First-principles data

Calculations on a single iridium adatom on ruthenium (0001) subjected to 1.5% in-plane biaxial compression with transition-state theory on r²SCAN+rVV10 (remark: not checked against measurements) yield a surface-diffusion hop rate per path, lowest-barrier direction, 25 °C of 38000 s⁻¹, a surface-diffusion hop rate per path, lowest-barrier direction, 100 °C of 1.4e+06 s⁻¹, a surface-diffusion hop rate per path, lowest-barrier direction, 250 °C of 8.9e+07 s⁻¹ and a surface-diffusion hop rate per path, lowest-barrier direction, 400 °C of 8.8e+08 s⁻¹.
With r²SCAN+rVV10, we obtain for a wurtzite Al0.75Y0.25N(0001) capacitor with short-circuited Cu(111) electrodes (film: 8 cation layers, single domain, alloy ordering: zigzag minority-cation chains, electrodes: FCC Cu strained to film, interfaces: abrupt) (remark: not checked against measurements) an out-of-plane polarization at the film center normalized to the bulk value of 100 %.
Calculations on an O atom (bonded to 2 In and 1 Zn at 1.89 to 2.10 Å) in amorphous InGaZnO4 of low density (4.75 g/cm³) (defect-free, quenched sample 5) with LAK on r²SCAN geometries (remark: such values missed their lab check; a learned potential made the glass) yield an electric quadrupole coupling constant C_Q of the O-17 nucleus of 4.76 MHz.
Calculations on a freestanding (101)-oriented tetragonal HfO2 (P42/nmc) thin film with a thickness of 5 cation layers (clean (1×2) slab, indexed to a 3.6 Å × 3.6 Å × 5.2 Å cell) with r²SCAN+rVV10 (remark: not checked against measurements; it may have no barrier to the lower form; only metastable) yield an average cation Bader charge in cation layer 1 from the surface (averaged over both surfaces) of 2.65 e, an average cation Bader charge in cation layer 2 from the surface (averaged over both surfaces) of 2.68 e and an average cation Bader charge in cation layer 3 from the surface (averaged over both surfaces) of 2.68 e.
With PBE0-D3(BJ)//ωB97X-D3(BJ), we obtain for the gas-phase dissociative electron attachment e⁻ + Zr(OMe)3(SMe) → Zr(OMe)3⁻ + SMe (remark: not checked against measurements) a thermochemical reaction threshold ΔE(0 K) of 3.36 eV.
Calculations on orthorhombic Pca2_1 ZrO2:Ca (3.12% of cation sites) with compensating vacancies on 1.56% and additional uncompensated vacancies on 1.56% of the O sites (unstressed, one Zr31CaO62 SQS, uniform polarization inversion, polar → tetragonal → reversed polar) with LDA (remark: not checked against measurements) yield an energy barrier for polarization reversal of 35.3 meV per formula unit, an energy offset of the reversed-polarization state from the starting state, without dopant migration of 21.0 meV per formula unit and a c-axis spontaneous polarization, half the polarization change on switching of 51.1 μC cm⁻².
Calculations on the gas-phase reaction MoF6 + H2O → MoF5(OH) + HF with transition-state theory on PBE0-D3(BJ) (remark: not checked against measurements; the barrier from the reactants' complex may be much higher) yield a log10 of the pseudo-first-order rate constant in s⁻¹ at 100 Pa of co-reactant and 200 °C of -4.2, a log10 of the pseudo-first-order rate constant in s⁻¹ at 100 Pa of co-reactant and 300 °C of -3.0 and a log10 of the pseudo-first-order rate constant in s⁻¹ at 100 Pa of co-reactant and 400 °C of -2.1.
Calculations on *SiClF2 → *SiF2 + *Cl on NiSi2(111) (Si-terminated) with r²SCAN+rVV10//rev-vdW-DF2 (remark: the same calculation in rev-vdW-DF2 missed its lab check) yield an intrinsic activation energy of the surface step, from the adsorbed reactant of 0.90 eV.
Calculations on monoclinic (P21/c) Hf0.5Zr0.5O2 with Ce on 6.25% of the cation sites (stress-free, one quasi-random Hf15Zr15Ce2O64 cell) with LDA yield a smallest of the three pseudocubic lattice parameters of 5.097 Å, an intermediate pseudocubic lattice constant of 5.181 Å and a long-axis lattice parameter of the pseudocubic cell of 5.252 Å.
With optB88-vdW//rev-vdW-DF2, we obtain for the elementary step CH2NCH* + * → CH2N* + CH* on tetragonal WSi2(112) with Si termination (remark: the same calculation in rev-vdW-DF2 missed its lab check; the barrier may be too low, as DFT didn't follow the whole path) an intrinsic activation energy of the surface step, from the adsorbed reactant of 1.47 eV.
With r²SCAN-D4//ωB97X-D3(BJ), we obtain for the C(OH) + O⁻ channel of DEA to gaseous HOCO (parent molecule: hydroxyformyl radical) (remark: not checked against measurements) a thermochemical reaction threshold ΔE(0 K) of 5.29 eV.
With r²SCAN+rVV10//rev-vdW-DF2, we obtain for the dissociation of CHC* into CH* and C* on Si-terminated C49 TiSi2(021) (lattice parameters a < c < b) (remark: not checked against measurements) a ΔE of reaction with adsorbates at infinite separation of -0.90 eV.
Calculations on the aqueous equilibrium [Ga(H2O)6]³⁺ + NH2OH ⇌ [Ga(NH2OH)(H2O)5]³⁺ + H2O (ligand, in any protonation state: hydroxylamine) with ωB97M-V/C-PCM//B3LYP-D4 with no outer waters (remark: the same calculation in ωB97M-V/SMD missed its lab check) yield a log stability constant (log₁₀ K) at 25 °C of 7.7.
With r2SCAN, we obtain for Pca2₁ Hf0.5Zr0.5O2 with 6.25% Y on cation sites, compensated by vacancies on 1.56% of O sites (film orientation (001), biaxial strain -1%, one Hf15Zr15Y2O63 SQS, switching path: uniform, via Pbcm, oxygen through the cation planes) (remark: not checked against measurements) an energy barrier for polarization reversal of 156.3 meV per formula unit, an energy offset of the reversed-polarization state from the starting state, without dopant migration of 3.2 meV per formula unit and a c-axis spontaneous polarization, half the polarization change on switching of 67.1 μC cm⁻².
Calculations on O-deficient, Y-doped monoclinic ZrO2 (P21/c), 18.8% of cation sites holding Y and 4.69% of O sites empty for charge neutrality (0 GPa, Zr26Y6O61 quasirandom supercell, single configuration) with HSE06 on r²SCAN+rVV10 geometries (remark: not checked against measurements; the polar phase is strongly distorted; a more distorted form of the stress-free polar phase is lower) yield a highest occupied level relative to that of the polar Pca2_1 phase, aligned at the anions of -0.08 eV and a ΔE_C relative to the polar Pca21 phase (aligned at the anions) of 0.02 eV.
Calculations on Ta(NMe2)5 adsorbed on Ir(111), with a quarter layer of O in fcc hollows (2×2) (coverage 0.98 per nm², intact) with r²SCAN+rVV10 (remark: at best metastable, as a reacted form is lower in r2SCAN+rVV10) yield a net atoms-in-molecules (Bader) charge on the adsorbate of 0.49 e and a work function change upon adsorption of -2.16 eV.
With transition-state theory on rev-vdW-DF2//r²SCAN+rVV10, we obtain for the reaction O-H* + Ru(EtCp)2 → O-Ru(EtCp)* + EtCpH (Ru(EtCp)2 = bis(ethylcyclopentadienyl)ruthenium) on OH-covered Cu2O(100) (5.6 bridging OH per nm²), a model for native Cu oxide (1.43 nm² supercell, gas pressure 10 Pa) (remark: this method missed its lab check on sticking probabilities; with estimated vibrations) a log10 of the surface reaction rate constant relative to the adsorbed state, k in s⁻¹, T = 250 °C of -6.5.
Calculations on rutile TiO2 with 2 Ti replaced by Al and 1 oxygen vacancy in a supercell of 8 formula units (lowest arrangement found, (100) film at 0% biaxial strain, space group Cm, the ideal rutile cell's axes) with PBEsol on r²SCAN+rVV10 geometries (remark: this method missed its lab check) yield an ε_∞ along a of 5.57, an ion-clamped dielectric constant along b of 5.58 and an optical dielectric constant along the c axis of 6.51.
With PBE0-D3(BJ)//ωB97X-D3(BJ), we obtain for gaseous SiCl3 (name: silicon trichloride) (remark: this method's mean absolute error is over its lab check's limit) an electron affinity E(optimized neutral) − E(optimized anion) of 2.79 eV.
With LDA, we obtain for polar orthorhombic (Pca21) ZrO2 with Bi on 12.5% of the cation sites and compensating vacancies on 3.12% of the O sites (stress-free, one quasi-random Zr28Bi4O62 cell, single domain, axis 1 the long one and 3 along the polarization as counted from fluorite) (remark: not checked against measurements) a stiffness tensor element c11 of 318 GPa, a stiffness tensor element c22 of 325 GPa, a stiffness tensor element c33 of 321 GPa, a stiffness tensor element c23 of 119 GPa, a stiffness tensor element c13 of 115 GPa and a stiffness tensor element c12 of 138 GPa.
With PBEsol on r²SCAN geometries, we obtain for one impact of a neutral 50 eV Ar atom on F-passivated 2×1 Si(100) surface with each dimer atom capped by a single F (incident along the normal, on a line that passes 1.31 Å from Si 2.5 Å below the top and 0.63 Å from Si 3.9 Å below the top, slab at 0 K, at the moment of the greatest force on the projectile) (remark: not checked against measurements; one trajectory, not a mean) a potential energy U, with U = 0 for the slab at rest and the projectile infinitely far away of 22.31 eV.
With optB88-vdW//r²SCAN+rVV10, we obtain for MoO2Cl2 adsorbed on a full inhibitor layer of acetic acid (bound by AcOH + OH* → C2H3O2* + H2O; 0.7 per nm²) on SiOCH, modeled as methylated amorphous SiO2 with 2.8 Si-CH3 and 1.4 OH per nm² (cell footprint 1.45 nm²) (remark: not checked against measurements; one patch of a glass that a learned potential made; the slab may have a lower form) a molecular ΔE_ads (negative for binding) of -0.62 eV.
Calculations on the third intermediate in the aqueous cleavage of the Si-N bond of Si(NH2)3-NH2 (a cluster model of silicon nitride) by H3PO4 with H3O⁺ (3 further explicit waters, etchant at 1 mol/L, its parts already together, associative path; at this point: adduct) with ωB97M-V/SMD//B3LYP-D4 yield a Si(central)–N(leaving) Wiberg index of 0.46, an IAO atomic charge at the Si centre of 1.76 e, an IAO charge on the leaving N of -0.76 e and a Wiberg bond index of the newly formed Si–O bond of 0.76.
Calculations on a surface O atom (bonded to 3 Al, and to Hf of the adsorbate; 0.1 Å below the adsorbate-free surface's top heavy atom; one of 3 alike) beside the adsorbed product of the step Hf(NEtMe)4 → Hf(NEtMe)3* + NEtMe* on bare α-Al2O3(0001) (coverage 0.73 per nm²) with r²SCAN on r²SCAN+rVV10 geometries (remark: the product may have lower forms) yield an atoms-in-molecules (AIM) charge on O in the ground state of -1.61 e, an O Bader charge (core-hole state, incl. hole charge) of -0.94 e and a range (max − min) of O 1s shifts over like atoms in the initial-state approximation of 0.35 eV.